Simulation summary

| Compound | Case | Theory | Remark | Result |
|---|---|---|---|---|
| amorphous SiO2 after drying, with exposed, strained Si and a free OH coverage of 1.4 per nm² | reaction Ru(EtCp)2 → RuC14H17* + H* (Ru(EtCp)2 = bis(ethylcyclopentadienyl)ruthenium) at a full inhibitor layer of aniline (bound by aniline → C6H6N* + H*; 1.4 per nm²), less one molecule per cell,, 1.45 nm² surface unit cell | rev-vdW-DF2//r2SCAN+rVV10 | not checked against measurements; an unconfirmed saddle; one patch of a glass that a learned potential made; the slab has a lower form | ΔETS (vs. separated reactants) -0.38 eV |
| clean tungsten (110) surface | reaction HfI4 → HfI4* (between the inhibitors) at a full inhibitor layer of (dimethylamino)trimethylsilane (bound by SiMe3(NMe2) → SiC5H14N* + ½ H2; 2.0 per nm²), 1.48 nm² surface unit cell, gas-phase pressure of 10 Pa | transition-state theory on r2SCAN+rVV10 | not checked against measurements; from a constrained structure, not a true saddle; other bonds change too; the inhibitors move aside, over an unknown barrier; the top may be a constrained point on the way into the layer; with estimated vibrations | log10(k_rev/s⁻¹) at 250 °C -12.2 |
| clean ruthenium (0001) surface | reaction HfCp2Me2 → C12H15Hf* + H* (by C-H scission; HfCp2Me2 = bis(cyclopentadienyl)dimethylhafnium) at a full inhibitor layer of 3-hexyne (bound by hexyne → C6H9* + ½ H2; 3.2 per nm²), 1.57 nm² surface unit cell | r2SCAN+rVV10 | the inhibitors move aside, over an unknown barrier | reacting C···H separation at the transition state 1.49 Å; reacting H···Ru separation at the transition state 1.65 Å; reacting C···Ru separation at the transition state 2.13 Å |
| amorphous HfO2 surface with an OH density of 6.7 nm⁻² | reaction Hf(NEtMe)4 → HfC12H32N4(H)* (in which the surface's O-H bond parts, with what it took from the surface in brackets; Hf(NEtMe)4 = tetrakis(ethylmethylamido)hafnium) at a full inhibitor layer of trimethoxy(propyl)silane (bound by Si(nPr)(OMe)3 + H* → SiC5H13O2* + CH4O; 2.5 per nm²), 1.19 nm² surface unit cell, gas-phase pressure of 10 Pa | transition-state theory on r2SCAN+rVV10 | not checked against measurements; an unconfirmed saddle; one patch of a glass that a learned potential made; other bonds change too; with estimated vibrations | log10(k_rev/s⁻¹) at 250 °C 2.4 |
| bare TiN(100) | Mo(CO)6 adsorbed on a full inhibitor layer of diethyl sulfide (bound by Et2S → C2H5S* + C2H5*; 2.2 per nm²), 1.78 nm² cell | r2SCAN+rVV10 | not checked against measurements | E_ads of the molecule (negative = bound) -0.93 eV |
| bare Cu(111) | bis(acetylacetonato)dicarbonylruthenium adsorbed on a full inhibitor layer of butanethiol (bound by BuSH → C4H9S* + ½ H2; 6.1 per nm²), 1.48 nm² cell, gas at 10 Pa | transition-state theory on r2SCAN+rVV10 | not checked against measurements; with estimated vibrations | log10 θ_mol,eq (fractional, non-reactive) at 250 °C -11.9 |
| amorphous Al2O3 surface with an OH density of 7.2 nm⁻² | MoO2Cl2 adsorbed on a full inhibitor layer of trimethoxy(phenyl)silane (bound by SiPh(OMe)3 + H* → SiC8H11O2* + CH4O; 1.8 per nm²), less one molecule per cell,, 1.11 nm² surface unit cell | transition-state theory on ωB97M-V//r2SCAN+rVV10 | not checked against measurements; one patch of a glass that a learned potential made; the slab has a lower form; with estimated vibrations | kB T² d ln k_des/dT for molecular desorption at 400 °C 1.47 eV; log10 of the first-order rate constant for molecular desorption in s⁻¹ at 250 °C 3.6; log10 of the first-order rate constant for molecular desorption in s⁻¹ at 400 °C 6.8; log10 of the first-order rate constant for molecular desorption in s⁻¹ at 550 °C 8.8 |